According to DFT-r2SCAN, NiBeP (Pnma) has a density ρ of 4.80 g/cm^3, a decomposition energy (negative if stable) of 86 meV/atom, a cohesive energy E_c of 4.31 eV/atom and an electronic density of states at the Fermi level N(E_F) of 0.41 per eV per atom.

According to DFT-PBE, gadolinium copper sulfide (Gd4Cu2S7) (No. 12) has a heat of formation of -1.6 eV/atom.

According to r2SCAN+rVV10 fit to orders, VOBr (No. 166) (transition: Curie) has a paramagnetic Curie temperature θ_p by total-energy mapping of magnetic orders of 46 K and a spin-wave bandwidth (total-energy mapping method) of 20 meV.

According to r2SCAN+rVV10, thallium thulium bismuth telluride (Tl5Tm2Bi3Te10) (No. 166) has a bulk modulus B of 36 GPa.

At the r2SCAN+U+rVV10 level, TiMgTeCl3 (No. 156) shows a density ρ of 3.48 g/cm^3 and a decomposition energy (negative if stable) of 59 meV/atom.

At the DFT-r2SCAN level, niobium palladium antimonide (Nb6PdSb) (No. 200) shows a density ρ of 9.12 g/cm^3, a decomposition energy (negative if stable) of 90 meV/atom, a cohesive energy E_c of 5.84 eV/atom and an electronic density of states at the Fermi level N(E_F) of 1.68 per eV per atom.

At the DFT-r2SCAN level, intermetallic RbBaGaBi2 (No. 12) shows a cell volume per atom of 40 Å3/atom.

At the DFT-PBE level, cesium neodymium zinc selenide (CsNdZnSe3) (No. 63) (remark: 4f moments left out) shows a magnetic moment per atom of 0.0 μB per atom.

At the DFT-HSE06 level, cesium thallium bromide (Cs4TlBr5) (No. 12) shows a theoretical direct gap E_g^dir of 5.01 eV.

According to DFT-r2SCAN, Rh2Au6Ga3 (Immm) (no spin) has a bulk modulus B of 156 GPa.

At the r2SCAN+rVV10 level, La2Cr2N3F3 (Pmc21) shows a density ρ of 6.39 g/cm^3, a decomposition energy (negative if stable) of 234 meV/atom and a cohesive energy E_c of 5.63 eV/atom.

According to DFT-r2SCAN, Sc3Ta5V16 (P-43m) has a magnetic moment per atom of 0.4 μB per atom.

At the DFT-r2SCAN level, potassium cobalt scandium sulfide (KCo2ScS4) (No. 164) shows a cell volume per atom of 21 Å3/atom.

According to r2SCAN+rVV10, potassium lithium cadmium sulfide (K4Li2Cd2S5) (No. 119) has a magnetic moment per atom of 0.0 μB per atom.

According to DFT-r2SCAN, LiEu2Ge3 (C2/m) has a density ρ of 6.39 g/cm^3, a decomposition energy (negative if stable) of 28 meV/atom, a cohesive energy E_c of 3.61 eV/atom and an electronic density of states at the Fermi level N(E_F) of 0.51 per eV per atom.

According to r2SCAN+rVV10, potassium gold oxide (KAuO2) (No. 47) has a bulk modulus B of 62 GPa.

At the r2SCAN+rVV10 level, ScHoO2Cl2 (No. 11) shows a density ρ of 5.33 g/cm^3.

At the DFT-r2SCAN level, Li4FeSb2 (P-4m2) shows a density ρ of 4.25 g/cm^3, a decomposition energy (negative if stable) of 155 meV/atom, a cohesive energy E_c of 2.71 eV/atom and an electronic density of states at the Fermi level N(E_F) of 0.07 per eV per atom.

At the r2SCAN+rVV10 level, CoLi2I2Cl2 (No. 65) shows a cell volume per atom of 24 Å3/atom.

At the DFT-PBE level, BiCd2O6As (No. 36) shows a density ρ of 6.71 g/cm^3, a decomposition energy (negative if stable) of -27 meV/atom and a cohesive energy E_c of 3.80 eV/atom.

According to r2SCAN+U, copper cobalt manganese oxide (CuCoMnO4) (No. 74) has a density ρ of 5.88 g/cm^3, a decomposition energy (negative if stable) of 39 meV/atom and an electronic density of states at the Fermi level N(E_F) of 0.04 per eV per atom.

According to DFT-r2SCAN, Be2Ca3Si2B12 (No. 139) has a heat of formation of -0.4 eV/atom.

At the DFT-r2SCAN level, LiCaVO4 (I212121) shows a magnetic moment per atom of 0.0 μB per atom.

According to r2SCAN+rVV10, niobium molybdenum telluride (NbMoTe) (No. 129) has a heat of formation of -0.2 eV/atom.